When Zr2PtZn (P4mm, tetragonal) is calculated with DFT-PBE (remark: doubtful: it includes the strain energy of another functional's geometry), the E_f is -0.5 eV/atom.
When PtTe (R-3m) is calculated with DFT-PBE, the E_f is -0.3 eV/atom.
We ran PET-OMat-S+D3(BJ) (machine-learned potential) on ordered In0.75Ga0.25N (P-43m, cubic) and found that its E_f is -0.2 eV/atom.
In the lab, Cr2Al (I4/mmm) shows a formation enthalpy of -32.7 kJ/mol (C11). We ran DFT (LDA) on C11b Cr2Al (I4/mmm) (remark: doubtful: it includes the strain energy of another functional's geometry) and found that its E_f is -0.1 eV/atom.
When a two-dimensional structure of Pb6SnGeI16 is calculated with r2SCAN+D3(BJ) (remark: doubtful: it includes the strain energy of another functional's geometry), the E_f is -0.9 eV/atom.
We ran DFT-PBE on LaI (P6_3/mmc, hexagonal) and found that its E_f is -1.2 eV/atom.
We ran DFT-PBE on a two-dimensional structure of ZrTiTe2Se2 and found that its E_f is -1.0 eV/atom.
When InSe (rhombohedral, R3m) is measured, the formation enthalpy is -118 kJ/mol (298 K). When InSe (Pnnm, orthorhombic) is calculated with PBEsol+D3(BJ) (remark: doubtful: it includes the strain energy of another functional's geometry), the E_f is -0.5 eV/atom.